## gallium(III) nitride, nearest-neighbor Al_Ga–N_i pair, charge 0, spin 1/2, about C1 symmetry, nucleus: Ga with 4 N at 1.91 to 1.96 Å, 4.42 Å from the atom with the most spin
PBEsol on HSE06 geometries results
remark: the isotropic part lacks core polarization
⁶⁹Ga isotropic hyperfine coupling: 18.7 MHz
Ga-69 dipolar hyperfine constant A_dip (A∥ = A_iso + 2A_dip): 1.78 MHz